{"formula": "Ca2Al2Ge3", "sg": "C2/m, No. 12", "xc": "r²SCAN", "Ca 3d PDOS at E_F (states/eV/Ca atom)": 0.20, "Al 3p PDOS at E_F (states/eV/Al atom)": 0.078, "Ge 4s PDOS at E_F (states/eV/Ge atom)": 0.012, "Ge 4p PDOS at E_F (states/eV/Ge atom)": 0.50}
{"formula": "GdZnInTe3", "sg": "Cmcm, No. 63", "xc": "r2SCAN+rVV10", "cell volume per atom [A^3/atom]": 31}
{"formula": "Cs3PuBr7", "sg": "Cm, No. 8", "xc": "r2SCAN+rVV10", "cell volume per atom [A^3/atom]": 41}
{"formula": "SrCa3Pd", "sg": "Amm2, No. 38", "xc": "r²SCAN", "density of states at the Fermi energy [per eV per atom]": 0.71}
{"formula": "Hf2CoRhAs2", "sg": "Pm, No. 6", "xc": "r²SCAN", "cell volume per atom [A^3/atom]": 17}
{"formula": "Y7Pt2Se2", "sg": "Imm2, No. 44", "xc": "r²SCAN", "average Bader volume per Y atom [Å³]": 19.5, "average Bader volume per Pt atom [Å³]": 39.8, "average Bader volume per Se atom [Å³]": 32.7}
{"formula": "La6Ir3O", "sg": "Cmc2_1, No. 36", "xc": "r²SCAN", "minimum lanthanum–oxygen bond distance d_min [Å]": 2.39, "minimum lanthanum–iridium bond distance d_min [Å]": 2.83}
{"formula": "PaNpVO6", "sg": "P-31c, No. 163", "xc": "r²SCAN", "protactinium site moment [μB]": 0.07, "neptunium site moment [μB]": 2.72, "vanadium site moment [μB]": 1.43}
{"formula": "BaIr2Al3", "sg": "Cmcm, No. 63", "xc": "r²SCAN", "zz component of the Ba electric-field-gradient tensor in its principal axis system [×10²¹ V/m²]": -13.7, "quadrupole asymmetry parameter for barium": 0.68, "magnitude of e²qQ/h at the Ba site [MHz]": 78.2, "frequency of the uppermost Ba NQR line [MHz]": 42.0}
{"formula": "ScFe2B2C", "sg": "I4/mmm, No. 139", "xc": "r²SCAN", "spectral extent of optical hyperbolicity [eV]": 0.00, "mean interband ε″ (800–2500 nm)": 34}
{"formula": "LaCo8P5", "sg": "Pmmn, No. 59", "xc": "r²SCAN", "C44 [GPa]": 109, "C55 [GPa]": 104, "C66 [GPa]": 111}
{"formula": "Ni4RhPt7", "sg": "P-1", "xc": "r²SCAN", "saturation magnetization [T]": 0.50, "Fermi-level spin polarization [%]": -53}
{"formula": "LuCo(CO3)2", "sg": "R-3", "xc": "r2SCAN+U", "net magnetization [μB/atom]": 0.0}
{"formula": "Au14SbAs", "sg": "Amm2", "xc": "r²SCAN", "average Bader volume per Au atom [Å³]": 18.1, "average Bader volume per Sb atom [Å³]": 18.6, "average Bader volume per As atom [Å³]": 17.4}
{"formula": "Rb3CmF8", "sg": "I4/mmm", "xc": "HSE", "computed band gap [eV]": 1.1}
{"formula": "Re2Sb4O13", "sg": "P-1, No. 2", "case": "antimony-121 Mössbauer spectra", "xc": "r2SCAN+rVV10", "site-averaged isomer shift δ_IS (rel. to InSb) [mm/s]": -5.17}